Computed values

crystal  space group  system  method  remark  result
Zn₃BeSe₄  P4̄3m, no. 215  chromium replacing zinc (Cr_Zn)  r2SCAN, against HSE06's band edges  -  donor level below the CBM 2.27 eV; acceptor CTL w.r.t. VBM 2.24 eV; deepest defect level measured from the nearest band edge 0.74 eV
Ag₂MgGeSe₄  Pc, no. 7  interstitial hydrogen atom (Hᵢ)  r2SCAN+rVV10, against HSE06's band edges  -  donor level below the CBM 0.40 eV; acceptor CTL w.r.t. VBM 1.33 eV; deepest defect level measured from the nearest band edge 0.40 eV; formation energy of interstitial H⁺ with the Fermi level at the valence band maximum 0.54 eV
zincblende zinc selenide  F4̄3m, no. 216  interstitial hydrogen atom (Hᵢ)  r2SCAN, against HSE06's band edges  -  donor level below the CBM 0.78 eV; deepest defect level measured from the nearest band edge 0.78 eV; acceptor CTL w.r.t. VBM 1.63 eV; formation energy of interstitial H⁺ with the Fermi level at the valence band maximum 0.84 eV
Sr₂Ti₃O₈  C2/m, no. 12  aluminum replacing titanium (Al_Ti)  r2SCAN, against HSE06's band edges  -  donor level below the CBM 3.32 eV; deepest defect level measured from the nearest band edge 1.17 eV; dopant acceptor ionisation energy from the valence-band edge 1.17 eV
rutile tin dioxide  P4₂/mnm, no. 136  fluorine replacing oxygen (F_O)  a hydrogen-like model (on r2SCAN's band mass)  a hydrogen-like estimate  donor level below the CBM 0.03 eV; deepest defect level measured from the nearest band edge 0.03 eV
La₆WO₁₂  R3̄, no. 148  interstitial nitrogen atom (Nᵢ)  r2SCAN, against HSE06's band edges  -  donor level below the CBM 2.75 eV; acceptor CTL w.r.t. VBM 2.57 eV; deepest defect level measured from the nearest band edge 2.00 eV
In₄GeS₄  Pa3̄, no. 205  interstitial beryllium atom (Beᵢ)  r2SCAN, against HSE06's band edges  -  donor level below the CBM 0.32 eV; deepest defect level measured from the nearest band edge 0.32 eV
Ag₂HgGeTe₃S  Cm, no. 8  interstitial nickel atom (Niᵢ)  r2SCAN+rVV10, against HSE06's band edges  -  donor level below the CBM 0.36 eV; deepest defect level measured from the nearest band edge 0.36 eV
Sr4Ti3O10  I4/mmm  interstitial Br  r2SCAN, against HSE06's band edges  -  donor level below the CBM 1.59 eV; acceptor CTL w.r.t. VBM 1.77 eV; deepest defect level measured from the nearest band edge 1.59 eV
8H-silicon carbide  -  iron replacing silicon (Fe_Si)  r2SCAN, against HSE06's band edges  -  donor level below the CBM 1.71 eV; acceptor CTL w.r.t. VBM 1.50 eV; deepest defect level measured from the nearest band edge 1.15 eV; defect emission peak energy 1.50 eV; classical carrier capture barrier ΔEb 2.68 eV
CaIrO3-type magnesium metagermanate  -  interstitial phosphorus atom (Pᵢ)  r2SCAN, against HSE06's band edges  -  donor level below the CBM 1.24 eV; deepest defect level measured from the nearest band edge 2.17 eV
SrZn₂O₃  Immm, no. 71  interstitial fluorine atom (Fᵢ)  r2SCAN, against HSE06's band edges  -  donor level below the CBM 2.01 eV; acceptor CTL w.r.t. VBM 0.97 eV; deepest defect level measured from the nearest band edge 0.97 eV